When rhombohedral RuNbTe (R-3m, No. 166) is calculated with r2SCAN+rVV10, the ε″ (interband, 0.5 eV) is 12, the ε″ (interband, 0.75 eV) is 0.12, the ε″ (interband, 1 eV) is 1.3, the ε″ (interband, 1.25 eV) is 3.4, the ε″ (interband, 1.5 eV) is 8.6 and the ε″ (interband, 2 eV) is 12.